Measurements on MoSe2 (P63/mmc) find a band gap of 1.1 eV (indirect). With HSE06, we obtain for 2H-MoSe$_2$ a calculated band gap of 1.48 eV.
With r2SCAN+rVV10, we obtain for Ca$_2$Lu$_2$O$_5$ (space group No. 166) a formation energy of -3.52 eV/atom.
Calculations on an interstitial H atom in Pt$_3$Ge$_2$ (space group No. 63) with r2SCAN yield a binding energy of one added H atom of -0.55 eV, a volume that one added H atom takes up of -0.1 Å³ and a change of the cell's net moment with one H atom added of 0.00 μB.
With r2SCAN, we obtain for Mg$_3$Cr$_2$F$_{12}$ (space group No. 14) a density of 3.46 g/cm³, an energy above competing phases of 36 meV/atom and a cohesive energy of 4.79 eV/atom.
Calculations on Cs$_2$Ca$_6$Au$_2$PbSb$_3$ (space group No. 107) with r2SCAN+rVV10 yield a formation energy of -0.91 eV/atom.
Calculations on Hf$_5$Sn$_2$N$_4$ (space group No. 194) with r2SCAN yield a formation energy of -1.39 eV/atom.
Calculations on CaY$_7$Si$_8$Te$_{24}$ (space group No. 146) with r2SCAN+rVV10 yield a bulk modulus of 25 GPa.
With r2SCAN0, we obtain for MnAl$_7$F$_{24}$ (space group No. 2) (remark: the magnetic order is undecided) a largest atomic moment of 3.28 μB, a magnetisation of 0.13 T and a lead of parallel spins over the best other order of 0.0 meV per magnetic atom.
Calculations on the (110) surface of Sr7Sn23Sb2O32 (space group P1) with r2SCAN yield a surface energy of 0.36 J/m2.
With r2SCAN+U, we obtain for Co6O12H5 (space group P-1) a largest atomic moment of 0.27 μB, a magnetisation of 0.00 T and a lead of parallel spins over the best other order of -15 meV per magnetic atom.
With a learned potential, on slabs that it relaxed and DFT didn't, we obtain for TaW$_3$Bi (space group No. 129) a mean surface energy of the equilibrium shape, from slabs that a learned potential relaxed and DFT didn't of 0.56 J/m², a share of the equilibrium shape on its main form of face, from slabs that a learned potential relaxed and DFT didn't of 83 %, a flatness of the equilibrium shape, from slabs that a learned potential relaxed and DFT didn't of 9.31, an elongation of the equilibrium shape, from slabs that a learned potential relaxed and DFT didn't of 1 and a sphericity of the equilibrium shape, from slabs that a learned potential relaxed and DFT didn't of 0.45.
Calculations on chalcopyrite AgAlS$_2$ with r2SCAN yield a shear modulus of 21 GPa and a Young's modulus of 56 GPa.
With r2SCAN+U, we obtain for Ni$_5$OF$_8$ (space group No. 2) a density of 4.94 g/cm³ and an energy above competing phases of 61 meV/atom.
Calculations on MnVW$_4$Se$_{12}$ (space group No. 1) with r2SCAN+rVV10 yield a volume of 20.9 Å³/atom.
Calculations on Co$_3$Al$_2$Si$_3$O$_{12}$ garnet with r2SCAN+U yield a shear modulus of 95 GPa and a Young's modulus of 244 GPa.
Calculations on Cs$_8$TaNbAs$_2$S$_6$ (space group No. 1) with HSE06+D3 yield a volume of 34.8 Å³/atom.
Calculations on Hg$_8$Cd$_{15}$SnSe$_8$S$_{16}$ (space group No. 1) with r2SCAN+rVV10 yield a formation energy of -0.55 eV/atom.
Calculations on interstitial He in LaRu2SnN (space group Cmcm) with r2SCAN yield a binding energy of one added He atom of -1.63 eV, a volume that one added He atom takes up of 5.3 Å³ and a change of the cell's net moment with one He atom added of 0.00 μB.
With r2SCAN, we obtain for Ta$_3$O (space group No. 12) a shear modulus of 99 GPa and a Young's modulus of 262 GPa.
Experimentally, ThS2 (C23, Pnma) has a density of 7.234 g/cm³. With r2SCAN+D4, we obtain for ThS$_2$ (space group No. 164) a density of 5.42 g/cm³ and an energy above competing phases of 184 meV/atom.
With r2SCAN, we obtain for Ba5Cu2Cr2O7Te2 (space group I4/mmm) a density of 6.39 g/cm³, an energy above competing phases of 126 meV/atom and a cohesive energy of 4.92 eV/atom.
With HSE06, we obtain for Na5InO4 (space group Pmmn) a volume of 15.3 Å³/atom.
With r2SCAN, we obtain for Y$_3$AmGe$_3$ (space group No. 161) a bulk modulus of 65 GPa.
With r2SCAN, we obtain for the Zr$_2$IrPd$_2$Cd$_2$(001) surface (space group No. 139) a work function of 3.53 eV.